Computed values

| Compound | Space group | Method | Remark | Pugh's ductility index (B/G) | Speed of sound (longitudinal) [km s⁻¹] | Shear-wave speed cs [km s⁻¹] | Debye-averaged speed of sound [km s⁻¹] | Debye temperature TD [K] | Minimal lattice thermal conductivity (k_min) [W/m-K] |
|---|---|---|---|---|---|---|---|---|---|
| rock-salt zirconium monophosphide | - | r2SCAN | metallic, and in good metals electrons carry most of the heat | 1.70 | 6.81 | 3.91 | 4.34 | 489 | 1.2 |
| Hf₂CoCuGe₂ (hafnium cobalt copper germanide) | P3m1, no. 156 | r2SCAN | metallic, and in good metals electrons carry most of the heat | 1.71 | 5.00 | 2.86 | 3.18 | 379 | 0.95 |